We ran r²SCAN+rVV10 on KPb4LaSe6 (space group I4_1/amd, #141) and found that its ρ_calc is 6.92 g cm⁻³, its energy relative to the most stable decomposition products is 31 meV atom⁻¹ and its atomization energy per atom is 3.93 eV/atom. We ran r2SCAN meta-GGA on SrNdGaGeO6 (space group P-1, #2) and found that its ρ_calc is 6.92 g cm⁻³. We ran r2SCAN meta-GGA on K2BeSi4 (space group Pmmn, #59) and found that its ρ_calc is 1.73 g cm⁻³ and its atomization energy per atom is 3.42 eV/atom. We ran r2SCAN meta-GGA on LiNbTeSe (space group P6_3mc, #186) and found that its ρ_calc is 6.18 g cm⁻³, its energy relative to the most stable decomposition products is 29 meV atom⁻¹ and its atomization energy per atom is 4.19 eV/atom. We ran r²SCAN+U on LaCuO2 (space group P6_3/mmc, #194) and found that its ρ_calc is 5.36 g cm⁻³ and its energy relative to the most stable decomposition products is 4 meV atom⁻¹. When TiTaRe2 (space group P4/mmm, #123) is calculated with r2SCAN meta-GGA, the ρ_calc is 16.01 g cm⁻³, the energy relative to the most stable decomposition products is 9 meV atom⁻¹, the atomization energy per atom is 7.34 eV/atom and the electronic DOS g(EF) is 0.45 per eV per atom. When KTlIn2Se4 (space group I422, #97) is calculated with r²SCAN+rVV10, the ρ_calc is 5.90 g cm⁻³, the energy relative to the most stable decomposition products is -2 meV atom⁻¹ and the atomization energy per atom is 3.31 eV/atom. When In4Ga3Al (space group I4/mmm, #139) is calculated with r²SCAN+rVV10, the ρ_calc is 6.68 g cm⁻³, the energy relative to the most stable decomposition products is 132 meV atom⁻¹, the atomization energy per atom is 2.79 eV/atom and the electronic DOS g(EF) is 0.41 per eV per atom. We ran r2SCAN meta-GGA on MgHfO2F2 (space group Cmmm, #65) and found that its ρ_calc is 6.31 g cm⁻³, its energy relative to the most stable decomposition products is 135 meV atom⁻¹ and its atomization energy per atom is 6.27 eV/atom. We ran r2SCAN meta-GGA on LiTl2FeF6 (space group Fm-3m) and found that its ρ_calc is 6.96 g cm⁻³, its energy relative to the most stable decomposition products is -6 meV atom⁻¹ and its atomization energy per atom is 4.04 eV/atom. When Cu2S (space group P-3m1) is calculated with HSE06+D3, the ρ_calc is 6.46 g cm⁻³ and the energy relative to the most stable decomposition products is 239 meV atom⁻¹. Experiment gives Cu2S (chalcocite, orthorhombic) a density of 5.6 g/cm³. When Sc4Tc3Ni (space group Im-3m, #229) is calculated with r2SCAN meta-GGA, the ρ_calc is 6.68 g cm⁻³, the energy relative to the most stable decomposition products is 167 meV atom⁻¹, the atomization energy per atom is 5.09 eV/atom and the electronic DOS g(EF) is 1.23 per eV per atom.